At the DFT (LDA) level, ReGe (rhenium germanide) (P213) shows an enthalpy of formation of 0.08 eV per atom. At the DFT-r2SCAN level, Na2LuScSeS3 (Pm) shows a static εr of 13.8.